Q: What does r2SCAN+rVV10 give for triclinic C26H26N2O3S (P1)?
A: The computed least direct gap is 1.79 eV.

Q: What does r2SCAN+rVV10 give for triclinic C12H23NO6 (P1)?
A: The elastic constant (C45) is -1.2 GPa, the elastic constant (C46) is -1.4 GPa and the elastic constant (C56) is 1.2 GPa.

Q: What does r²SCAN give for tetragonal SrRuRhB2 (I-4m2)?
A: The wavelength (dip in reflectance) is 460 nm and the reflectance (dip in reflectance) is 30 %.

Q: What does r²SCAN give for monoclinic Tb2OS2 (P21/c)?
A: The electron mass (along b) is 1.3 m_e, the electron mass (at 10° from c) is 2.2 m_e and the electron mass (at 10° from the normal to the bc plane) is 13 m_e.

Task: estimate the r²SCAN result for FeIr2Cu (C2/m).
Answer: largest spin moment within a sphere 3.23 μB

Task: estimate the HSE06 result for orthorhombic Cs2AgI3 (Pnma).
Answer: computed band gap 3.83 eV

Q: What does r2SCAN+rVV10 give for cubic Cs2NaTlBr6 (Fm-3m)?
A: The highest NQR line (Br) is 108 MHz.

Q: What does r2SCAN+rVV10 shifted to the HSE06 gap give for monoclinic LiY2AgTe4 (P2/m)?
A: The refractive index at 589 nm (perpendicular to the bc plane) is 3.24, the refractive index at 589 nm (along b) is 3.49 and the refractive index at 589 nm (along c) is 3.49.